Compound	Space group	Case	Theory	Result
YB2C2	P4/mbm, tetragonal	p-type conduction	HSE06+SOC	S (600 K, doping 1e+18 cm⁻³) -9 μV/K; S (600 K, doping 1e+19 cm⁻³) -9 μV/K; S (600 K, doping 1e+20 cm⁻³) -9 μV/K; S (600 K, doping 1e+21 cm⁻³) -10 μV/K
AgBiZrS4	Imma, orthorhombic	p-type conduction	HSE06+SOC	S (600 K, doping 1e+18 cm⁻³) 609 μV/K; S (600 K, doping 1e+19 cm⁻³) 411 μV/K; S (600 K, doping 1e+20 cm⁻³) 222 μV/K; S (600 K, doping 1e+21 cm⁻³) 66 μV/K
LaBiF6	Amm2, orthorhombic	p-type conduction	HSE06+SOC	S (600 K, doping 1e+18 cm⁻³) 774 μV/K; S (600 K, doping 1e+19 cm⁻³) 575 μV/K; S (600 K, doping 1e+20 cm⁻³) 377 μV/K; S (600 K, doping 1e+21 cm⁻³) 180 μV/K
double perovskite BYNO	-	p-type conduction	r2SCAN+SOC	S (600 K, doping 1e+18 cm⁻³) 820 μV/K; S (600 K, doping 1e+19 cm⁻³) 622 μV/K; S (600 K, doping 1e+20 cm⁻³) 423 μV/K; S (600 K, doping 1e+21 cm⁻³) 227 μV/K
Pb3Ga3Ge2SbO14	P321, trigonal	p-type conduction	HSE06+SOC	S (600 K, doping 1e+18 cm⁻³) 690 μV/K; S (600 K, doping 1e+19 cm⁻³) 492 μV/K; S (600 K, doping 1e+20 cm⁻³) 295 μV/K; S (600 K, doping 1e+21 cm⁻³) 110 μV/K
Engel's salt (KMgH9C2O10)	-	electron transport	r2SCAN+SOC	S (600 K, doping 1e+18 cm⁻³) -516 μV/K; S (600 K, doping 1e+19 cm⁻³) -319 μV/K; S (600 K, doping 1e+20 cm⁻³) -141 μV/K
Ba3Te2Se	Immm, orthorhombic	p-type conduction	HSE06+SOC	S (600 K, doping 1e+18 cm⁻³) 586 μV/K; S (600 K, doping 1e+19 cm⁻³) 391 μV/K; S (600 K, doping 1e+20 cm⁻³) 212 μV/K; S (600 K, doping 1e+21 cm⁻³) 85 μV/K
CsTmS2	R-3m	electrons	r2SCAN+SOC	S (600 K, doping 1e+18 cm⁻³) -599 μV/K; S (600 K, doping 1e+19 cm⁻³) -402 μV/K; S (600 K, doping 1e+20 cm⁻³) -211 μV/K; S (600 K, doping 1e+21 cm⁻³) -69 μV/K